Simulation summary

Calculations on Sc3Ga2Al3P8 [Cmm2] with PBEsol yield a mean electron mass of 0.35 m_e.
Calculations on CO2-III [Cmce] (at 2 GPa) with r²SCAN+D3(BJ) yield a mean electron mass of 0.74 m_e.
With PBEsol, we obtain for Ba2ZnF6 [I4/mmm] (biaxially strained by -2% in the (110) plane) a mean electron mass of 0.56 m_e.
With r²SCAN, we obtain for Au2ZnSiS3Se [Cm] a mean electron mass of 0.42 m_e.
Calculations on CoAsO4 [P2/m] with PBEsol yield a mean electron mass of 1.04 m_e.
With LDA, we obtain for Cs4Au2AsP [Amm2] (remark: doubtful) a mean electron mass of 0.44 m_e.
With r²SCAN, we obtain for gahnite (zinc aluminate) (biaxially strained by +1.2% in the (111) plane) a mean electron mass of 0.36 m_e.
With r²SCAN+D3(BJ), we obtain for C5H5FBrN [P2_1/m] (remark: doubtful) a mean electron mass of 2.80 m_e.
Calculations on In4GaScAs6 [Pmm2] with PBEsol (remark: doubtful: the gap is so narrow that the bands may be inverted) yield a mean electron mass of 0.05 m_e.
Calculations on 1T-platinum disulfide (biaxially strained by +3% in the (10-10) plane) with GLLB-SC yield a mean electron mass of 0.33 m_e.
Calculations on AsNS2Cl6 [Immm] (using the SbNS2Cl6 cell parameters) with HSE06+D3 yield a mean electron mass of 0.84 m_e.
With HSE06, we obtain for RbLiZnTe2 [I-4m2] a mean electron mass of 0.19 m_e.